Computed values

* SrMnPb (P4/nmm): DFT-PBEsol (remark: not the ground state) net moment 1.4 μB/atom
* Zr$_2$N$_2$O (C2/m, No. 12), +3% equibiaxial strain in (100), other strain components zero: DFT-PBEsol energy relative to the unstrained cell 33.16 meV/atom, mean in-plane stress, positive in tension 13.72 GPa
* C$_{20}$H$_{14}$S$_2$ (P2$_1$/c, No. 14), P = 1 GPa: HSE06+D3 longest distance from C to its first shell of neighbours 1.482 Å, change in volume -7.101 %
* C28H22O2S4 (P21/c), at 2 GPa: HSE06+D3(BJ) lowest optical phonon at the zone centre (negative if imaginary) 16.42 cm⁻¹